With vdW-DF-cx, we obtain for oxygen-site chlorine (ClO) in Sr$_{3}$CaIrO$_{6}$ in R$\bar{3}$c, no. 167 (1 in 24) (remark: doubtful: it includes the strain energy of another functional's geometry) a substitution energy of 1.90 eV.
Calculations on a neutral scandium-on-ruthenium antisite defect (ScRu) in Sc$_{3}$Ru$_{3}$Ge$_{2}$Si in P$\bar{6}$2m, no. 189 (27-atom cell) with DFT-PBEsol yield a density of states within about 0.4 eV of the Fermi level of 0.427 states/eV per atom.
Calculations on Zn$_{5}$S$_{2}$SeTe$_{2}$ in R3m, no. 160 with DFT-HSE06 yield a volume of 24.1 Å³/atom.
With DFT-HSE06, we obtain for a neutral lead-on-tellurium antisite defect (PbTe) in Pb$_{4}$S$_{3}$Te in Amm2, no. 38 (32-atom cell, from the pure elements) (remark: doubtful: it includes the strain energy of another functional's geometry) a formation energy of 2.81 eV.
With DFT-PBEsol, we obtain for a neutral magnesium interstitial ($\mathrm{Mg_{i}}$) in SrMg$_{4}$La in F$\bar{4}$3m, no. 216 (24-atom cell, from the pure elements) a formation energy of 1.90 eV.
With r²SCAN+D3(BJ)-ATM, we obtain for the (100) surface of Sr2CuOsO6 in I4/m (5.3 Å film) a net magnetic moment of 0.10 μB/atom.
With DFT-HSE06, we obtain for a neutral palladium interstitial ($\mathrm{Pd_{i}}$) in Zr$_{2}$Pt$_{3}$PdSi$_{4}$ in P$\bar{4}$m2, no. 115 (40-atom cell) a density of states within about 0.4 eV of the Fermi level of 0.308 states/eV per atom.
With DFT (LDA), we obtain for a freestanding sheet of AgCrO$_{3}$F in C2/m, no. 12 (2 layers) (remark: doubtful) a hole mass (harmonic mean over directions) of 7.237 m_e.
Calculations on a neutral In-on-Ni antisite (site 1 of 2) in Ni6InSn in P-6m2 (24-atom cell, from the pure elements) with DFT (LDA) (remark: doubtful: it includes the strain energy of another functional's geometry) yield a formation energy of 0.54 eV.
Calculations on a neutral calcium-site vacancy (VCa) in Ca$_{2}$Au$_{3}$Zn$_{6}$ in P31m, no. 157 (33-atom cell, from the pure elements) with DFT-PBEsol (remark: doubtful) yield a formation energy of 3.28 eV.
With DFT-r2SCAN, we obtain for palladium-site nickel (NiPd) in MgSc$_{4}$PdCu$_{2}$ in R$\bar{3}$m, no. 166 (1 in 4) a substitution energy of 0.89 eV.
Calculations on a neutral palladium-on-rhodium antisite defect (PdRh) in Rh$_{2}$Pd$_{7}$ in P$\bar{3}$1m, no. 162 (27-atom cell) with DFT-r2SCAN yield a density of states within about 0.4 eV of the Fermi level of 1.697 states/eV per atom.
Calculations on Hf$_{3}$Cu$_{4}$Si$_{2}$(10$\bar{1}$0) in P$\bar{6}$2m, no. 189 (5.4 Å film) with DFT-HSE06 yield a calculated band gap of 0.00 eV.
Calculations on the neutral O vacancy (VO) (site 2 of 3) in B₂CuO₆Sn in P1̄ (30-atom cell, μ_i = μ_i(pure element)) with r²SCAN+rVV10 (remark: doubtful: it includes the strain energy of another functional's geometry) yield a formation energy of 5.88 eV.
Calculations on the (110) surface of Sr2Zr3O8 in C2/m (16.9 Å film) with r²SCAN+D3(BJ) yield a surface energy of 1.22 J/m2.
Calculations on phosphorus-site sulfur (SP) in Ga$_{4}$NPAs$_{2}$ in Pmm2, no. 25 (1 in 4) with DFT-HSE06 yield a substitution energy of -0.07 eV.
Calculations on TiWB2 in Amm2 with HISS yield a density of states within about 0.4 eV of the Fermi level of 0.161 states/eV per atom.
With DFT-PBEsol, we obtain for the (010) surface of KCl2 in C2/m (6.5 Å film) an electron affinity of 3.31 eV.
Calculations on manganese-site magnesium (MgMn) in LaMnAl$_{3}$ in R$\bar{3}$m, no. 166 (1 in 7) with DFT-r2SCAN yield a lattice constant a of 6.619 Å, a lattice constant c of 8.026 Å, a mean distance from the doped site to its 6 nearest neighbours of 2.613 Å and a change in volume per atom of 3.687 %.
With WC, we obtain for Sr2CoReO6 in P21/c (remark: not the ground state) a largest spin moment on one atom of 2.314 μB.
With r²SCAN+SOC, we obtain for Zr$_{6}$InC(11$\bar{2}$0) in R$\bar{3}$, no. 148 (4.3 Å film) (remark: doubtful: it includes the strain energy of another functional's geometry) a surface energy of 1.70 J/m2.
Calculations on the (110) surface of Rb₂NaRuF₆ in Fm-3m (6.0 Å thick layer) with DFT-r2SCAN yield a net magnetic moment of 0.10 μB/atom.
With OFR2, we obtain for calcium-site scandium (ScCa) in CaCu$_{2}$O$_{3}$ in Pmmn, no. 59 (1 in 8) a density of states within about 0.4 eV of the Fermi level of 0.295 states/eV per atom.
With DFT-r2SCAN, we obtain for tin-site bismuth (BiSn) in Ag$_{2}$SnTiS$_{4}$ in Pmn2$_{1}$, no. 31 (1 in 4) a lattice constant a of 9.032 Å, a lattice constant b of 6.584 Å, a lattice constant c of 6.453 Å, a mean distance from the doped site to its 4 nearest neighbours of 2.760 Å and a change in volume per atom of 0.229 %.